{"formula": "clean W(110) surface", "case": "(cyclopentadienyl)trimethoxohafnium adsorbed on a full inhibitor layer of aniline (bound by aniline → C6H6N* + ½ H2; 2.7 per nm²), less one molecule per cell,, simulation cell cross-section 1.48 nm²", "xc": "rev-vdW-DF2//r²SCAN+rVV10", "remark": "not checked against measurements", "E_ads of the molecule (negative = bound) [eV]": -0.86}
{"formula": "amorphous Al2O3 with 7.2 OH per nm²", "case": "reaction C7H5O2* + H* → PhCOOH at a full inhibitor layer of benzoic acid (bound by PhCOOH + OH* → C7H5O2* + H2O; 4.5 per nm²), 1.11 nm² cell", "xc": "transition-state theory on rev-vdW-DF2//r²SCAN+rVV10", "remark": "r2SCAN+rVV10 missed its lab check on layers' densities and losses; one patch of a glass that a learned potential made; the saddle may be that of another motion; the slab has a lower form", "log10 of the site-normalized net reaction rate in s⁻¹ at 150 °C, with competing channels neglected": -1.1, "log10 of the site-normalized net reaction rate in s⁻¹ at 250 °C, with competing channels neglected": 1.7, "log10 of the site-normalized net reaction rate in s⁻¹ at 350 °C, with competing channels neglected": 3.6, "log10 of the site-normalized net reaction rate in s⁻¹ at 450 °C, with competing channels neglected": 5.0}
{"formula": "clean TiN(100)", "case": "(1,3-cyclohexadiene)(p-cymene)ruthenium adsorbed, simulation cell cross-section 1.16 nm²", "xc": "RPBE//r²SCAN+rVV10", "remark": "not checked against measurements; crowded by its periodic images; the adsorbed molecule has a nearly broken bond", "E_ads of the molecule (negative = bound) [eV]": 1.50}
{"formula": "a-HfO₂ (6.7 OH/nm²)", "case": "(cyclopentadienyl)tris(dimethylamido)hafnium adsorbed on a full inhibitor layer of octylphosphonic acid (bound by OctPO3H2 + OH* → PC8H17O3* + H* + H2O; 5.0 per nm²), less one molecule per cell,, simulation cell cross-section 1.19 nm²", "xc": "r²SCAN+rVV10", "remark": "not checked against measurements; one patch of a glass that a learned potential made; the reference layer relaxed to a lower form", "E_ads of the molecule (negative = bound) [eV]": -0.77}